Calculated properties

Q: What does HSE06 give for a vacancy on the Ga sublattice adjacent to S substituting for As in gallium monoarsenide (charge -1, spin 1/2, about Cs symmetry, nucleus: As with 4 Ga at 2.45 to 2.47 Å, 4.16 Å from the atom with the most spin, mean of 2 alike) (remark: rough, as it's sensitive to the k-mesh)?
A: The quadrupole coupling eQVzz/h of ⁷⁵As is -6.06 MHz and the field-gradient asymmetry η is 0.75.